Formula & Symmetry & System & experiment & Method & Remark & Electron affinity [eV] \\
\hline
Li$_{4}$CuNCl$_{2}$ & Immm & (1 0 0)-oriented surface, 9.0 Å thick & - & HSE06 & - & 2.79 \\
MgCd$_{3}$STe$_{3}$ & P3m1 & (11-20)-oriented surface, 8.9 Å thick & - & PBEsol & - & 3.69 \\
Ge$_{6}$SnSe$_{8}$ & R-3 & isolated sheet, layer count 1 & - & LDA & - & 4.89 \\
Ba2SeH2 & P-3m1 & (10-11) surface, 6.9 Å film & - & HSE06 & - & 1.25 \\
LaYCrN$_{4}$ & P2$_{1}$/m & (1 0 0)-oriented surface, 10.5 Å thick & - & HSE06 & - & 3.70 \\
RbAgH$_{2}$Br$_{4}$ & I222 & (0 1 0)-oriented surface, 4.0 Å thick & - & r2SCAN+D3(BJ)-ATM & - & 2.19 \\
MnZn2N3 & Cmc21 & (100) surface, 14.1 Å film & - & HSE06 & not the ground state; doubtful: this k-mesh is coarse for a metal & 4.29 \\
SrGe$_{2}$As$_{2}$ & - & neutral Ge vacancy in a sheet, cell size N$_{atoms}$ = 35 & - & r²SCAN & doubtful & 5.05 \\
BaHOCl & Pnma & (0 1 0)-oriented surface, 4.8 Å thick & - & HSE12 & - & 1.06 \\
TiRhAs & F-43m & (1 1 0)-oriented surface, 10.3 Å thick & - & HSE06 & - & 3.79 \\
K3BP2 & C2/c & (110) surface, 12.3 Å film & - & HSE06 & - & 1.24 \\
Fr5Br2I3 & C2/m & (110) surface, 15.2 Å film & - & HSE12 & - & 1.48 \\
AgBO2 & I-42d & (110) surface, 14.8 Å film & - & TASK & - & 3.14 \\
NiAs-type MgSe & - & (11-20)-oriented surface, 11.5 Å thick & - & MS2 & - & 3.29 \\
CsTlTeSe$_{2}$ & C2/m & (0 1 0)-oriented surface, 10.7 Å thick & - & PBEsol+D3(BJ) & - & 2.80 \\
PbSnSSe & R3m & (11-20)-oriented surface, 10.5 Å thick & - & LDA & doubtful: the cells may differ in a second way, such as a distortion that only some of them made, so their differences needn't come from the stated change & 3.97 \\
Ba$_{2}$ThCu$_{2}$Se$_{5}$ & C2/m & (0 1 0)-oriented surface, 8.4 Å thick & - & HSE06 & - & 2.76 \\
Mg$_{2}$CdHgSe$_{4}$ & P3m1 & (11-20)-oriented surface, 10.7 Å thick & - & PBEsol & - & 4.30 \\
ordered Ba$_{0.5}$Sr$_{0.5}$Te & P4/mmm & (1 1 0)-oriented surface, 13.6 Å thick & - & HSE06 & - & 2.35 \\
Hf$_{3}$Zr$_{2}$S$_{9}$Te & Cm & isolated sheet, layer count 1 & - & TM & doubtful & 5.03 \\
CdSbO$_{2}$F & P2$_{1}$/m & isolated sheet, 2 ML & - & rVV10 & - & 4.37 \\
CdS & R3m & (11-20)-oriented surface, 8.2 Å thick & CdS (P63mc): electron affinity 4.5 eV (n-type) & HSE06 & - & 3.90 \\
Cs$_{2}$BeO$_{2}$ & C2/m & (0 1 0)-oriented surface, 11.7 Å thick & - & HSE06 & - & 0.83 \\
delta-GaSe & - & isolated sheet, layer count 1 & GaSe (phase not stated): electron affinity 3.35 eV & LDA & - & 3.86 \\
VPO$_{5}$ & - & isolated sheet & - & HSE06 & - & 5.46 \\
KNaZnSe$_{2}$ & C2/c & (0 0 1)-oriented surface, 5.4 Å thick & - & PBEsol & - & 2.62 \\
In$_{4}$S$_{5}$Br & - & isolated sheet, pair in the far arrangement & - & WC & doubtful & 4.45 \\
GaAlBi2 & R3m & (11-20) surface, 11.2 Å film & - & PBEsol & - & 4.10 \\
RbLiRhF$_{6}$ & P312 & (11-20)-oriented surface, 10.5 Å thick & - & HSE06 & - & 6.73 \\
Li$_{5}$ReN$_{4}$ & Pmmn & (0 1 0)-oriented surface, 13.4 Å thick & - & MS-PBEl & - & 1.25 \\
AgZnGaSe$_{3}$ & Cm & (0 1 0)-oriented surface, 6.0 Å thick & - & HSE06 & - & 3.71 \\
ordered In$_{0.5}$Ga$_{0.5}$As & P-4m2 & (1 0 0)-oriented surface, 14.5 Å thick & - & HISS & - & 3.99 \\